Calculated properties

Formula  Space group  System  Theory  Result
Pt8Al  I4/mmm  -  PBEsol  volume per atom 14.9 Å³/atom
Sc5RuPd4  P4/mmm  -  r²SCAN  C33 187.0 GPa; C44 47.55 GPa; Poisson's ratio ν_H in the Hill approximation 0.328; longitudinal wave velocity of the polycrystalline aggregate 5.191 km s⁻¹; transverse wave speed c_T in a polycrystalline solid 2.624 km s⁻¹; θ_D^el 337.2 K
ScS4  P4/mcc  -  r²SCAN  volumetric mass density 2.844 g/cm^3; avg. NN distance r_NN 2.179 Å; lattice parameter a 5.438 Å; lattice parameter c 6.838 Å; average S-site bond length (7 nearest neighbors) 2.782 Å
Pd10CdGaAs2  Pmmm  +1% biaxial strain in the (100) plane  PBEsol  DOS within ~0.4 eV of E_F 0.332 states/eV per atom; energy difference ΔE with respect to the unstrained lattice 1.781 meV per atom; avg. in-plane stress (+ = tension) 1.840 GPa